Computed values

| crystal | space group | case | functional | result |
|---|---|---|---|---|
| CuGaGe2O6 | R3 | on the lattice of CuGaSn2O6 | SevenNet-l3i5 (machine-learned potential) | lowest optical phonon frequency at Γ (imaginary shown as negative) 67.55 cm-1 |
| AgVZr | #129 | - | AM05 | cell volume per atom 17.2 Å^3/atom |
| ScInAl2N4 | P-4m2 | - | HSEsol | calculated VBM–CBM gap 3.03 eV |
| BeHg4Se5 | I-4 | - | vdW-DF2 | cell volume per atom 30.1 Å^3/atom |